First-principles data

Compound	Symmetry	System	Theory	Remark	Result
wurtzite AlN	P63mc	carbon–vacancy defect pair (C(N)–Va(N)), charge +1, spin 1/2, about Cs symmetry, nucleus: C with 4 Al at 1.85 to 1.99 Å, part of the defect, 4.44 Å from the atom with the most spin	DD-PBE0 on HSE06 geometries	-	A_iso(¹³C) 19.0 MHz; b(¹³C) (where A∥ = a + 2b) 11.4 MHz; Voronoi spin population of the atom 0.117 electrons
gas-phase reaction Hf(OEt)4 + NH3 → Hf(NH2)(OEt)3 + EtOH	-	-	PBE0-D3(BJ)	not checked against measurements; the saddle lies below the separated products; the barrier from the reactants' complex may be much higher	one-step barrier height in enthalpy at 298 K with respect to the free reactants 34.4 kJ/mol; activation entropy ΔS‡ at 298 K and 1 bar, elementary step, referenced to the isolated reactants -185 J/(mol K)
amorphous InGaZnO4 (cooled at 3 K/ps)	-	Zn atom (bonded to 4 O at 1.87 to 2.04 Å), defect-free, quenched sample 5	LAK on r2SCAN geometries	such values missed their lab check; a learned potential made the glass	⁶⁷Zn quadrupole coupling C_Q (eQV_zz/h) -21.7 MHz
the aqueous reaction SiH3F + H2O → HF + SiH3(OH)	-	undissociated molecules at 1 mol/L in pure water, no explicit solvent	PBE0-D3(BJ)/SMD//B3LYP-D4	checked against only a few measurements; the continuum hydrates HF too weakly	Δ_rG(25 °C) 30.3 kJ/mol
gas-phase dissociation CF3C≡CF⁻ → CF3CC + F⁻	-	parent molecule: tetrafluoropropyne	ωB97M-V//ωB97X-D3(BJ)	not checked against measurements	ΔE of dissociation at 0 K 3.28 eV
freestanding (001)-oriented HfO2 thin film 6 cation layers thick, cut from the ferroelectric orthorhombic Pca2_1 phase	-	polar axis along c, 1×2 supercell (52 Å²) with 2 OH⁻ adsorbed on the positive surface and 2 H⁺ on the negative surface, 2 Nd substituting for Hf and 1 oxygen vacancy, dopants in the outermost cation layer of the positive polar surface	r2SCAN+rVV10	not checked against measurements	solution energy (taking up hexagonal Nd2O3 and giving off monoclinic HfO2) -0.680 eV per Nd
*CH3CH2I → *C2H5 + *I over Ru(0001)	-	-	r2SCAN+rVV10//rev-vdW-DF2	the same calculation in rev-vdW-DF2 missed its lab check; further bonds break past the saddle	forward activation barrier from the adsorbed reactant 0.13 eV; transition-state energy relative to the gas-phase reactant -1.51 eV
elementary step Al(C2H5)F* → Al(C2H5)* + F* on the Al-terminated (110) surface of γ-TiAl	-	-	RPBE//rev-vdW-DF2	this method puts whole depositions too far uphill	ΔE of reaction with adsorbates at infinite separation 0.31 eV